First-principles data

Within rSCAN, Ge7Si (space group Cm) (+2.25% uniaxial strain along [100]) is found to have a ΔE vs. the undeformed cell of 5.229 meV atom⁻¹ and an axial stress under uniaxial loading (tensile positive) of 3.318 GPa.